hafnon (HfSiO4), Si-site Zr (Zr_Si) by G0W0@r²SCAN + r²SCAN relaxation energies (remark: less sure for a partly filled d or f shell; the carriers may be the host's own; a charge may not be stable; the host's gap may be too narrow; not converged with the cell's size; not checked against measurements) → transition level above valence band (0/-2) 7.15 eV
GaInZnO4 (space group No. 160), In-site Fe (Fe_In), ordered structure, charge state +2, 3 unpaired electrons, phonon-carrier scattering neglected, defect concentration 1×10²⁰ cm⁻³, T = 300 K, RTA by PBEsol (partly with r²SCAN force constants) + T-matrix and Boltzmann transport (remark: the same calculation in r2SCAN missed its lab check on dopants that give free carriers; the defect's scattering is probably a little low; leaves out scattering by the defect's spin or reorientation; the change in the bonds probably reaches beyond the atoms calculated; the real, disordered material conducts heat much less well) → phonon mean free path (below which 50% of the heat is carried) 230 nm
single Rh impurity atom in densified SiO2 glass, charge: +1, configurational average over supercells by r2SCAN (remark: not checked against measurements; the glass is a bond-switching model) → barrier to migrate 10 Å from its lowest site 1.04 eV
amorphous InZnO_x (In/Zn = 1/5), Zn atom (bonded to 5 O; to 4 O without the defect; 3.94 Å from the defect) at interstitial H (charge -1; as a hydroxyl; nearest metals Zn at 2.3 Å, Zn at 2.3 Å, Zn at 2.6 Å, In at 2.6 Å and In at 2.6 Å) by r2SCAN (remark: not checked against measurements; a learned potential made the glass; metals trap two of the electrons, and in HSE06 such forms are almost never as stable as charge +1; without the cell's charged background, about 0.2 eV higher per unit of positive charge; with the core hole its sign may differ) → initial-state Zn 1s binding-energy shift (relative to its element's mean in the defect-free film) -0.21 eV, initial-state Zn 1s binding-energy shift (relative to the same atom without the defect) -0.35 eV
sulfur-doped GaAlAs2 (P-4m2) containing 6.8×10²⁰ cm⁻³ of substitutional S_As (3.12% of that sublattice), ordered alloy phase, periodic dopants in the neutral charge state, undoped r2SCAN lattice vectors, spin-orbit effects omitted by LAK on r²SCAN geometries (remark: the same calculation in HSE06 missed its lab check) → optical effective mass along c (undoped host with as many electrons in rigid bands) 0.395 m_e, optical effective mass perpendicular to c (undoped host with as many electrons in rigid bands) 0.337 m_e
bare wurtzite ZnO(10-10), Cl atom (in Cl3Si; bonded to Si, and to Zn of the surface; Cl-Si 2.10 Å, Cl-surface Zn 2.56 Å) of the adsorbed product of the step Si2Cl6 → SiCl3* + SiCl3* (SiCl3 = trichlorosilyl), coverage 0.75 per nm² by PBEsol ΔSCF on r²SCAN+rVV10 geometries (remark: not checked against measurements; the product may have lower forms) → core-level Cl 2p3/2 binding-energy shift (relative to Cl bonded to Si in gaseous Si2Cl6) -0.79 eV
initially bare amorphous HfO2, with O replaced by 2 F at 10.0 per nm², recoil ejection of HfF from the surface, outward-normal kick to the whole HfF group incl. shared ligands, 5 Hf-O, 2 Hf-F and 1 F-Hf bonds to the surface, Hf 3.97 Å below the highest atom, 1.19 nm² cell, 0 K by HSE06 on r²SCAN geometries (remark: not checked against measurements; a learned potential made the glass) → frozen-atom removal energy (to take neutral HfF far away with every atom frozen) 20.78 eV
diffusion of the pair of substitutional Ti and a vacancy on Si sites along the (011) twin boundary in MnP-type NiSi by RPBE (remark: not checked against measurements) → migration barrier (along [100]) 1.43 eV, migration barrier (along [01-1]) 1.43 eV, migration barrier in the easiest direction minus the bulk's 0.37 eV, migration barrier in the easiest direction minus the bulk's, plus the segregation energy 0.04 eV
amorphous InZnO_x (In/Zn = 1/1), O atom (bonded to 1 In and 2 Zn; 2.89 Å from the defect) at an O vacancy (charge +2; the missing O was bonded to 4 In; nearest metals In at 2.6 Å, In at 2.7 Å, In at 2.7 Å, In at 2.8 Å and Zn at 3.4 Å) by HSE06 on r²SCAN geometries (remark: such values missed their lab check; a learned potential made the glass; includes a lasting rearrangement of the glass) → quadrupole coupling C_Q of ¹⁷O 5.05 MHz
clean C54 TiSi2(001) surface, Ti atom (bonded to 4 I, and to 2 Si and 2 Ti of the surface) of intact adsorbed TiI4, θ = 0.64 nm⁻² by PBEsol ΔSCF on r²SCAN+rVV10 geometries (remark: not checked against measurements; the thin slab distorts; the surface is metastable, as it has a lower form; partly dissociated, with a bond stretched by over 18%; less sure for a transition metal in a compound) → core-level Ti 2p3/2 binding-energy shift (relative to Ti bonded to 4 I in gaseous titanium tetraiodide, after adding the adsorbate-free surface's work function) -4.71 eV
amorphous In-Ga oxide (In:Ga = 1:1), In atom (bonded to 6 O; 3.73 Å from the defect) at an O vacancy holding one H (charge -1; as H on metal; the missing O was bonded to 3 In and 1 Ga; nearest metals Ga at 1.9 Å, In at 2.4 Å, In at 2.6 Å, In at 2.7 Å and In at 3.1 Å) by r2SCAN (remark: such values missed their lab check, which had only other elements; a learned potential made the glass; it may ionize in a larger cell; metals trap two of the electrons, and in HSE06 such forms are almost never as stable as charge +1; includes a lasting rearrangement of the glass) → quadrupole coupling C_Q of ¹¹⁵In 233 MHz, field-gradient asymmetry η 0.31
ZrO2 in non-crystalline form, reaction Zr-O + HBr → Zr-Br + H-O of one molecule with one Zr-O bond, mean value for 3 representative bonds by r²SCAN on r²SCAN+rVV10 geometries (remark: the same calculation in r2SCAN+rVV10 missed its lab check on reaction energies; a learned potential made the glass; the search is unsure in glasses with a metal; many such bonds gave no path; at some sites the attacked bond doesn't fully break; at some sites it includes a lasting rearrangement of the glass) → reaction energy (from the free gas and the empty glass, negative if favourable) 2.30 eV